Calculated properties

LiMgPtPb in F-43m / RPA@r²SCAN / formation energy -0.51 eV/atom